Simulation summary

PBEsol ΔSCF on r²SCAN+rVV10 geometries run on pristine Mo(110), surface Mo atom (bonded to 10 Mo, and to F of the adsorbate; 0.1 Å above the adsorbate-free surface's top heavy atom; one of 5 alike) beside reacted SiF4 (split into F3Si (on Mo) and F (on Mo)), coverage 0.89 per nm² (remark: its lab check passed, but had no case like this; other products may be lower) finished: Mo 3d5/2 binding energy (referenced to the Fermi level, calibrated to one measured line) = 227.83 eV, ΔEB(Mo 3d5/2) relative to the substrate line = -0.07 eV